Calculated properties

| formula | space group | case | functional | remark | E_vac − E_CBM [eV] |
|---|---|---|---|---|---|
| BaV2O6 | P21/c | (010) surface, 10.6 Å film | r²SCAN | - | 4.31 |
| TiRb2Cl4Br2 | I4/mmm, #139 | (100) face, 7.1 Å thick | r²SCAN | - | 4.82 |
| CaWO4 | P2/c | (010) surface, 5.8 Å film | HSE12+SOC | - | 2.42 |
| TiWO4 | Pmc21, #26 | (110) face, 3.6 Å thick | LDA | - | 4.88 |
| SnPdS4 | P2/m, #10 | 2D slab, number of layers: 1 | HSE12s | doubtful: this k-mesh is coarse for a metal | 5.32 |
| Y2ScAlO6 | P21/c | (010) surface, 11.1 Å film | HSE06 | - | 2.05 |
| powellite (calcium molybdate) | - | (001) face, 11.3 Å thick | r²SCAN | - | 4.01 |
| Sr2SeBr2 | R-3m, #166 | 2D slab, number of layers: 1 | r²SCAN | - | 3.04 |
| ZrHfAs2S2 | Imm2, #44 | (100) face, 3.6 Å thick | HSE06 | - | 3.86 |
| Ag3KTe2 | C2/m, #12 | (110) face, 8.6 Å thick | TM | - | 3.02 |
| Al2GaP2Sb | Cm, #8 | (010) face, 8.0 Å thick | optB86b-vdW | - | 4.29 |
| aluminum niobate (AlNbO4) | I41md, #109 | (110) face, 9.1 Å thick | r²SCAN | - | 5.03 |